Calculations on MgGa2Ge [P4/mmm] with WC yield a formation enthalpy of -0.06 eV/atom.
Calculations on LiN3 [R-3m] with RPA@r2SCAN yield a formation enthalpy of 0.01 eV/atom. In experiments on LiN3 (C2/m), the formation enthalpy is 10.8 kJ/mol (298 K).